DFT results

Calculations on amorphous Nb21Bi6Te73 oxide with r2SCAN with HSE06's shift (remark: a learned potential made the glass) yield a computed Tauc gap of 3.565 eV and a refractive index at 633 nm of 2.211.